DFT results

Compound; System; Theory; Remark; Magnitude of the electrostatic potential step across a lone α-In2Se3 layer on this lattice [V]
monolayer H-MoTe2 on a polar monolayer of α-In2Se3; 2×2 on √3×√3 cells, rotated by 30°, the polar layer strained to fit; r²SCAN+rVV10; not checked against measurements; 1.337